Calculated properties

Ni5AuAg2 (space group Fmm2, No. 42)
functional: HISS
remark: doubtful: the cells may be in different spin or electronic states, so their differences needn't come from the stated change
excess enthalpy over a mechanical mixture of Pmm2 Au3Ag and Pmm2 Ni3Ag: -94.26 meV per atom